{"compound": "rhombohedral Pb2TiSnO6", "space_group": "#160", "method": "DFT (PBE)", "volume [Å³/atom]": 13.4}
{"compound": "TiSi4C5", "space_group": "I-4m2", "method": "vdW-DF-C09", "electron effective mass [m_e]": 1.43}